First-principles data

Ru2PtAg in #156 (+1.5% (0001) biaxial strain) was studied in DFT (r2SCAN), where its N(E) within ~0.4 eV of EF equals 0.688 states/eV per atom and its mean in-plane normal stress in the tension-positive convention equals 6.819 GPa.